Formula & Case & Functional & Remark & Harmonic wavenumber [cm-1] \\
\hline
α-cristobalite SiO2(101) with 4.9 single silanols per nm² & band of the O-H stretch of OH bonded to Si (one mode per cell) at the reacting site before the step In-O-H* + HfCl4 → In-O-HfCl3* + HCl (earlier: InMe3 binds at O-H and loses Me as CH4, then H2O replaces the grafted group's Me with OH, releasing CH4 (twice)), 1.6 nm² cell & PBEsol & such values missed their lab check in r2SCAN+rVV10 & 3605 \\